First-principles data

At the G0W0 with spin-orbit coupling level, MoSiN4 (space group R3m) shows a calculated bandgap energy of 2.39 eV.